1. (XeF2)(N2O4) (P-1): r2SCAN+rVV10 F 2p orbital occupancy per atom 5.5, VBM-referenced center of mass of the occupied F 2p partial DOS -3.06 eV
2. tetragonal FeNiAl2 (P4/mmm, #123): r²SCAN Fe 3d orbital occupancy per atom 7.1, occupied Fe 3d band centre relative to E_F -1.69 eV, Ni 3d orbital occupancy per atom 9.0, occupied Ni 3d band centre relative to E_F -2.14 eV, Al 3p orbital occupancy per atom 2.4, occupied Al 3p band centre relative to E_F -4.08 eV
3. HfZrNiP (P21/m): r²SCAN Hf 5d orbital occupancy per atom 3.2, occupied Hf 5d band centre relative to E_F -2.42 eV, Zr 4d orbital occupancy per atom 3.1, occupied Zr 4d band centre relative to E_F -2.16 eV, Ni 3d orbital occupancy per atom 8.8, occupied Ni 3d band centre relative to E_F -2.43 eV
4. orthorhombic La2Ir3Sb4 (Pnma, #62): r²SCAN La 5d orbital occupancy per atom 2.2, occupied La 5d band centre relative to E_F -2.71 eV, La 4f orbital occupancy per atom 0.2, occupied La 4f band centre relative to E_F -1.78 eV, Ir 5d orbital occupancy per atom 8.2, occupied Ir 5d band centre relative to E_F -2.89 eV
5. Gd6RuCl10 (P-1): r2SCAN+rVV10 Gd 5d orbital occupancy per atom 1.7, VBM-referenced center of mass of the occupied Gd 5d partial DOS -3.75 eV, Gd 4f orbital occupancy per atom 7.1, VBM-referenced center of mass of the occupied Gd 4f partial DOS -6.31 eV, Ru 4d orbital occupancy per atom 7.3, VBM-referenced center of mass of the occupied Ru 4d partial DOS -2.68 eV
6. trigonal CdPdTeO6 (P-31c, #163): r²SCAN Cd 4d orbital occupancy per atom 9.9, VBM-referenced center of mass of the occupied Cd 4d partial DOS -6.25 eV, Pd 4d orbital occupancy per atom 7.8, VBM-referenced center of mass of the occupied Pd 4d partial DOS -3.59 eV, Te 5s orbital occupancy per atom 0.7, VBM-referenced center of mass of the occupied Te 5s partial DOS -9.59 eV
7. tetragonal Sr2Zn3InGa4 (P-4m2, #115): r²SCAN Ga 4s orbital occupancy per atom 1.4, occupied Ga 4s band centre relative to E_F -6.17 eV, Ga 4p orbital occupancy per atom 2.9, occupied Ga 4p band centre relative to E_F -2.53 eV
8. tetragonal Tl2RuCl6 (I4/mmm, #139): r2SCAN+rVV10 Tl 6s orbital occupancy per atom 2.0, VBM-referenced center of mass of the occupied Tl 6s partial DOS -3.61 eV, Tl 6p orbital occupancy per atom 0.7, Ru 4d orbital occupancy per atom 6.3, VBM-referenced center of mass of the occupied Ru 4d partial DOS -3.50 eV, Cl 3p orbital occupancy per atom 5.3